Computed values

Q: What does PBE give for a neutral missing aluminum atom in a sheet of AlN (32-atom host supercell)?
A: The WF is 4.98 eV.

Q: What does PBE give for a (110)-oriented Hf3TiC2N2 surface (P4mm, tetragonal) (film 9.1 angstroms in thickness)?
A: The mean nearest-neighbor separation is 2.160 Å, the slab thickness between the outermost nuclei is 7.055 Å and the separation of the closest pair of atoms is 1.987 Å.